First-principles data

Ga2IrRu [#123] | r²SCAN | CIE L* 69 | a* -2 | colour coordinate b* -4 | C*ab 5
Hg2InKS4 [#23] | r²SCAN+rVV10 | electron effective mass along a 0.21 m_e | electron m* (∥ b) 0.33 m_e | me*[001] 0.50 m_e